| Compound | Space group | Case | Theory | Remark | Energy of substitution [eV] |
|---|---|---|---|---|---|
| TaW3S2Se6 | P-6m2 | As substituting for Se (site 1 of 3), 1 in 18 | r²SCAN+D3(BJ) | - | 1.78 |
| Ba4Ge2O | P21/m, No. 11 | aluminum at the germanium position (site 1 of 2), 1 out of 8 | GGA-PBEsol | - | 1.14 |
| CdZn5Se4Te2 | Cm, No. 8 | gallium at the zinc position (site 5 of 5), 1 out of 15 | PET-MAD-S 1.6 (machine-learned potential) | - | 0.66 |
| Ba2ScAsO6 | Fm-3m, No. 225 | tin at the arsenic position, 1 out of 4 | GGA-PBEsol | - | 0.70 |
| La2Zr2O7 | Fd-3m | C substituting for O (next to 4 La), 1 in 28 | MACE-MPA-0 (machine-learned potential) | - | 8.90 |
| Ba2AgZn3 | Fmmm, No. 69 | gold at the silver position, 1 out of 4 | GGA-PBEsol | - | -0.89 |
| β-germanium nitride | - | zinc at the germanium position, 1 out of 18 | LDA | doubtful: it includes the strain energy of another functional's geometry | 3.52 |
| Y2ZrPd9 | P4/mmm, No. 123 | platinum at the palladium position (site 4 of 4), 1 out of 18 | r²SCAN | - | -0.37 |
| TiAg4 | C2/m | Sc substituting for Ti, 1 in 6 | MACE-MPA-0 (machine-learned potential) | - | -1.27 |
| Mg2SiO4 (magnesium orthosilicate) | I41/amd, No. 141 | niobium at the magnesium position, 1 out of 8 | r²SCAN | - | 4.29 |
| Nb3MoAl2C2 | P3m1, No. 156 | chromium at the niobium position (site 1 of 3), 1 out of 12 | MACE-MPA-0 (machine-learned potential) | - | 1.18 |
| Y2NiAl4Si2 | C2/m, No. 12 | cobalt at the nickel position, 1 out of 4 | HSE | - | 0.32 |
| T′-lanthanum cuprate | - | arsenic at the oxygen position (6-fold site), 1 out of 20 | HSE | - | 3.90 |
| ordered Ga0.75Al0.25Se | P3m1, No. 156 | bismuth at the selenium position (site 5 of 8), 1 out of 24 | r²SCAN | doubtful: it includes the strain energy of another functional's geometry | 2.54 |
| Ti4Co7Ge6 | Im-3m, No. 229 | vanadium at the germanium position, 1 out of 12 | GGA-PBEsol | - | 1.27 |
| ZnMn3O7 | R-3, No. 148 | silver at the zinc position, 1 out of 4 | HSE | not the ground state; doubtful: it includes the strain energy of another functional's geometry | 4.28 |